Simulation summary

| Compound | Symmetry | Theory | Mean onsite force constant of the gallium atoms [N/m] | Mean onsite force constant of the aluminum atoms [N/m] | Mean onsite force constant of the antimony atoms [N/m] | Mean onsite force constant of the oxygen atoms [N/m] |
|---|---|---|---|---|---|---|
| Al2Ga2O9Sb2 | Pbam | r2SCAN meta-GGA | 366 | 315 | 307 | 256 |